Q: What does dielectric-dependent range-separated hybrid r²SCAN give for Ge_Sn substitutional impurity in free-standing monolayer SnS with a puckered honeycomb lattice (remark: one charge is never the lowest in HSE06 (negative U); an unsure charge correction; such values missed their lab check)?
A: The ε(+2/+1) − E<sub>v</sub> is 0.52 eV, the E<sub>c</sub> − ε(+2/+1) is 2.56 eV and the (+2/+1) charge transition level relative to the vacuum level is -5.15 eV.

Task: estimate the DD-RSH-CAM result for Cr in an interstitial position (Cr<sub>i</sub>) in β-gallia (C2/m) (remark: a lower state may be missing; less sure for a partly filled d or f shell; the host's gap may be too wide; this method missed its lab check).
Answer: ε(+4/+3) − E<sub>v</sub> 1.18 eV, E<sub>c</sub> − ε(+4/+3) 4.57 eV, ε(+3/+2) − E<sub>v</sub> 4.45 eV and E<sub>c</sub> − ε(+3/+2) 1.30 eV

Task: estimate the HSE06 hybrid DFT result for Ga on the N site (GaN) in hexagonal gallium(III) nitride (net spin moment: 1 μB for charge -1, 0 μB for charge -2).
Answer: ε(-1/-2) − E<sub>v</sub> 3.16 eV and E<sub>c</sub> − ε(-1/-2) 0.06 eV

Q: What does HSE06 hybrid DFT give for a substitutional S impurity at the O site (SO) in monoclinic zirconium oxide (most stable geometry for each charge state) (remark: not checked against measurements)?
A: The ε(+2/0) − E<sub>v</sub> is 2.17 eV, the pressure coefficient of ε(+2/0) − E<sub>V</sub> is -12 meV/GPa and the pressure derivative of the (+2/0) level depth below the conduction-band minimum is 8 meV/GPa.

Q: What does rev-vdW-DF2 give for S adsorbed on free-standing single-layer GaS (remark: the same atoms are lower as another defect; such values missed their lab check)?
A: The ε(0/-1) − E<sub>v</sub> is 2.72 eV, the E<sub>c</sub> − ε(0/-1) is -0.29 eV, the (0/-1) charge transition level relative to the vacuum level is -3.73 eV, the ε(-1/-2) − E<sub>v</sub> is 2.89 eV, the E<sub>c</sub> − ε(-1/-2) is -0.46 eV and the (-1/-2) charge transition level relative to the vacuum level is -3.56 eV.

Q: What does DD-r²SCAN give for interstitial Be in diamond cubic Si (Fd-3m) (net spin 1 μB at charge +1 and 0 μB at charge 0, in a metastable form at charge 0)?
A: The ε(+1/0) − E<sub>v</sub> is 0.92 eV and the E<sub>c</sub> − ε(+1/0) is 0.23 eV.

Q: What does HSE06 hybrid DFT give for Cu on Si's site in Si2ON2 (Cmc21) (remark: less sure for a partly filled d or f shell; the host's gap may be too narrow; this method missed its lab check)?
A: The ε(-2/-3) − E<sub>v</sub> is 5.62 eV and the E<sub>c</sub> − ε(-2/-3) is 0.97 eV.

Task: estimate the HSE06 hybrid DFT result for a substitutional Sb impurity at the Si site (SbSi) in low quartz (silicon dioxide) (most stable geometry for each charge state) (remark: not checked against measurements).
Answer: ε(+1/0) − E<sub>v</sub> 3.56 eV, pressure coefficient of ε(+1/0) − E<sub>V</sub> 93 meV/GPa and pressure derivative of the (+1/0) level depth below the conduction-band minimum 12 meV/GPa